r2SCAN, of the electrons alone, at long wavelengths gives PbGeBr₂Cl₂ (space group P2₁/m) a refractive index anisotropy (Δn) of 0.230 and a RI of 2.292. G0W0@r2SCAN, before the exciton gives molybdic oxide (space group R3c) a theoretical E_g (G0W0, no excitonic correction) of 4.07 eV. optB86b-vdW predicts that LaPd₂P₂ (space group I4/mmm) has a magnetization M of 0.00 μB per atom. r2SCAN meta-GGA predicts that LiIn2 (space group F-43m) has a calculated density of 5.23 g/cm³, a decomposition energy ΔE_d (compound minus competing phases) of 52 meV per atom, an E_coh of 2.34 eV atom⁻¹ and a DOS at E_F of 0.39 per eV per atom.